compound & space group & case & method & strain along the (0001) plane normal [%] \\
\hline
W2MoS2Se2Te2 & P3m1 & -3% biaxial strain in the (0001) plane & r2SCAN+D3(BJ) & 1.077 \\
MgNi$_2$Te$_3$ & P6$_3$22 & biaxially strained by +0.8% in the (0001) plane & r2SCAN & -0.969 \\
CaMgPH & R$\bar{3}$m & biaxially strained by +2% in the (0001) plane & HSE06 & -1.267 \\
Mg$_4$Rh$_2$PtAu & R$\bar{3}$m & biaxially strained by +0.5% in the (0001) plane & r2SCAN & -0.274 \\
As$_4$Te$_3$ & R$\bar{3}$m & biaxially strained by -0.8% in the (0001) plane & r2SCAN & 1.737 \\
Li$_2$MoF$_6$ & P312 & biaxially strained by -1.5% in the (0001) plane & r2SCAN & 2.071 \\
Hf2NbSe3Te3 & P3m1 & -1% biaxial strain in the (0001) plane & r2SCAN+rVV10 & 0.495 \\
GeSbTe$_3$ & R3m & biaxially strained by +4.5% in the (0001) plane & r2SCAN+rVV10 & -8.058 \\
MgZn$_5$Se$_2$Te$_4$ & P3m1 & biaxially strained by +2.4% in the (0001) plane & HSE06 & -1.353 \\
HfGeSi$_2$O$_8$ & P3 & biaxially strained by +1.6% in the (0001) plane & r2SCAN & -0.435 \\
TiSTe & P3m1 & biaxially strained by +2.4% in the (0001) plane & r2SCAN+D3(BJ) & -1.415 \\
CoNi$_3$GeSi$_3$ & R3 & biaxially strained by -1.5% in the (0001) plane & r2SCAN & 1.492 \\